Calculated properties

Q: What does PBEsol on HSE06 geometries give for a niobium interstitial (Nb(i)) in diamond cubic silicon (space group Fd-3m) (charge 0, spin 1/2, about C3v symmetry, nucleus: Si with 4 Si at 2.33 to 2.35 Å, 4.53 Å from the atom with the most spin, mean of 3 alike) (remark: sensitive to the k-mesh; the isotropic part lacks core polarization)?
A: The isotropic ²⁹Si hyperfine parameter A_iso is -15.4 MHz and the b(²⁹Si) (A∥ = a + 2b) is -0.38 MHz.

Task: estimate the DFT-HSE06 result for a substitutional cobalt impurity at the silicon site (CoSi) in 4H-silicon carbide (4H polytype, charge -2, spin 3/2, on the hexagonal site of Si, about C3v symmetry, nucleus: Si with 4 C at 1.83 to 1.90 Å, 3.07 Å from the atom with the most spin, mean of 3 alike) (remark: the isotropic part lacks core polarization).
Answer: isotropic ²⁹Si hyperfine parameter A_iso -2.49 MHz and b(²⁹Si) (A∥ = a + 2b) -0.40 MHz

Q: What does DFT-HSE06 give for a substitutional germanium impurity at the silicon site neighboring a substitutional germanium impurity at the silicon site (GeSi–GeSi) in alpha-quartz silica (space group P3_221) (charge -1, spin 1/2, about C1 symmetry, nucleus: Si with 4 O at 1.58 to 1.63 Å, 3.2 Å from the atom with the most spin) (remark: this charge is never the stable one; the isotropic part lacks core polarization)?
A: The isotropic ²⁹Si hyperfine parameter A_iso is -20.3 MHz and the b(²⁹Si) (A∥ = a + 2b) is -1.04 MHz.

Task: estimate the DD-PBE0 on HSE06 geometries result for a hydrogen interstitial neighboring a substitutional titanium impurity at the silicon site (H(i)–Ti(Si)) in beta-silicon nitride (space group P6_3/m) (charge 0, spin 1/2, about Cs symmetry, nucleus: Si with 4 N at 1.73 to 1.74 Å, 4.64 Å from the atom with the most spin) (remark: the isotropic part lacks core polarization).
Answer: isotropic ²⁹Si hyperfine parameter A_iso -4.26 MHz and b(²⁹Si) (A∥ = a + 2b) -0.39 MHz